DFT results

CuCrSe2 [R3m], (11-20) surface, 3.7 Å film by r²SCAN (remark: doubtful: it includes the strain energy of another functional's geometry) → surface energy γ 0.48 J/m^2
monoclinic CSi7(010) [Cm], film 5.4 angstroms in thickness by WC (remark: doubtful: it includes the strain energy of another functional's geometry) → surface energy γ 1.25 J/m^2
Heusler Ru2TiSn [Fm-3m], (110) surface, 4.4 Å film by GGA-PBEsol → surface energy γ 2.10 J/m^2
orthorhombic PdNiGeSi(110) [Pmm2], film 7.1 angstroms in thickness by MACE-MPA-0 (machine-learned potential) → surface energy γ 0.65 J/m^2
tetragonal WGe2(100) [I4/mmm], film 6.7 angstroms in thickness by PET-MAD-S 1.6 (machine-learned potential) → surface energy γ 2.07 J/m^2
alpha-quartz GeO2(0001), film 7.5 angstroms in thickness by LDA → surface energy γ 1.01 J/m^2
nickeline (NiAs), (11-20) surface plane, film 5.4 angstroms in thickness by GGA-PBE (remark: doubtful: it includes the strain energy of another functional's geometry) → surface energy γ 1.02 J/m^2
tetragonal ZrSiS(100) [P4/nmm], film 7.0 angstroms in thickness by LDA → surface energy γ 1.85 J/m^2
trigonal SnGe4C(11-20) [P3m1], film 5.8 angstroms in thickness by r²SCAN (remark: doubtful: it includes the strain energy of another functional's geometry) → surface energy γ 0.35 J/m^2
orthorhombic TiMo(010) [Cmmm], film 11.7 angstroms in thickness by GGA-PBE → surface energy γ 2.17 J/m^2
hexagonal RbC8(10-10) [P6/mmm], film 12.8 angstroms in thickness by PW91 (remark: doubtful: it includes the strain energy of another functional's geometry) → surface energy γ 2.49 J/m^2
beta-Ge3N4(0001) [P63/m], film 7.8 angstroms in thickness by MACE-MPA-0 (machine-learned potential) → surface energy γ 1.77 J/m^2
Zn2SiO4 [I-42d], (110) surface, 5.0 Å film by rigid-ion Morse (force field) → surface energy γ 1.38 J/m^2
orthorhombic AuCuSn8(010) [C222], film 5.9 angstroms in thickness by MACE-MPA-0 (machine-learned potential) → surface energy γ 0.30 J/m^2
rutile VO2 [P42/mnm], (100) surface, 4.5 Å film by GGA-PBEsol → surface energy γ 0.83 J/m^2
InBPSb [P3m1], (11-20) surface, 7.9 Å film by PBE+D3 (remark: doubtful: it includes the strain energy of another functional's geometry) → surface energy γ 0.59 J/m^2
V2AlC MAX phase(10-10) [P63/mmc], film 10.0 angstroms in thickness by PET-OMAD-S (machine-learned potential) → surface energy γ 3.18 J/m^2
hcp In(0001), film 15.8 angstroms in thickness by GGA-PBEsol → surface energy γ 0.44 J/m^2; vs expt.: In (I4/mmm): mean surface energy 0.63 J/m² (generally measured just below the melting point)
beta-Ag2Te(010), film 4.5 angstroms in thickness by vdW-DF-cx (remark: doubtful: it includes the strain energy of another functional's geometry) → surface energy γ 0.53 J/m^2
rock-salt AgCl [Fm-3m], (001) surface, 11.1 Å film by GGA-PBEsol (remark: doubtful: it includes the strain energy of another functional's geometry) → surface energy γ 0.22 J/m^2
cubic Cs2PdF6(110) [Fm-3m], film 12.6 angstroms in thickness by r²SCAN (remark: doubtful: it includes the strain energy of another functional's geometry) → surface energy γ 0.15 J/m^2
cuprostibite (Cu2Sb), (001) surface plane, film 18.4 angstroms in thickness by GGA-PBE (remark: doubtful) → surface energy γ 0.46 J/m^2
CuS2 [Pa-3], (001) surface, 11.5 Å film by GGA-PBE (remark: doubtful: it includes the strain energy of another functional's geometry) → surface energy γ 0.08 J/m^2
WCr2P3 [P-6m2], (11-20) surface, 4.7 Å film by MACE-MPA-0 (machine-learned potential) → surface energy γ 2.07 J/m^2